Simulation summary

| compound | space group | case | method | result |
|---|---|---|---|---|
| Au4Ag3Al | No. 123 | neutral Au vacancy (12-fold site), periodic cell with 32 atoms | r²SCAN | electronic density of states near the Fermi level (within about 0.4 eV) 0.275 states/eV per atom |
| TaRhZn2 | No. 99 | neutral Ta vacancy, periodic cell with 32 atoms | MS1 | electronic density of states near the Fermi level (within about 0.4 eV) 0.468 states/eV per atom |
| PuRh3 | No. 221 | - | LDA | electronic density of states near the Fermi level (within about 0.4 eV) 3.423 states/eV per atom |
| Ba2SrAg6 | P-31m | - | HSE06 | electronic density of states near the Fermi level (within about 0.4 eV) 0.350 states/eV per atom |
| anti-CdI2-type Ti2O | - | Al substitutional on Ti, substitution level 1/18 | HSE12s | electronic density of states near the Fermi level (within about 0.4 eV) 0.235 states/eV per atom |
| Hf3Zr3RuS | No. 1 | - | r²SCAN+SOC | electronic density of states near the Fermi level (within about 0.4 eV) 0.624 states/eV per atom |
| ordered Hf4.5Ti0.5N2 | No. 1 | distant pair | PBEsol | electronic density of states near the Fermi level (within about 0.4 eV) 0.595 states/eV per atom; binding energy E_b of the defect pair (negative for attraction) 0.001 eV |
| Co5Si3 | P63/mcm | Cu substituting for Co (8-fold site), 1 in 20 | HISS | electronic density of states near the Fermi level (within about 0.4 eV) 0.092 states/eV per atom; spin polarisation near the Fermi level 97.06 %; total spin magnetic moment of the cell 22 Bohr magnetons; maximum site-projected spin moment 1.671 Bohr magnetons |
| LaZnC | No. 12 | Cu substitutional on Zn, substitution level 1/8 | HSE06 | electronic density of states near the Fermi level (within about 0.4 eV) 0.574 states/eV per atom |
| Hf2Nb2CN3 | No. 123 | neutral Hf vacancy (next to 2 C and 4 N), periodic cell with 32 atoms | PBEsol | electronic density of states near the Fermi level (within about 0.4 eV) 0.322 states/eV per atom |
| CaMg2Cu2 | No. 12 | - | HSE06 | electronic density of states near the Fermi level (within about 0.4 eV) 0.365 states/eV per atom |
| TaWCr2 | P4/mmm | neutral Ta vacancy, 32-atom cell | r²SCAN+rVV10 | electronic density of states near the Fermi level (within about 0.4 eV) 0.788 states/eV per atom |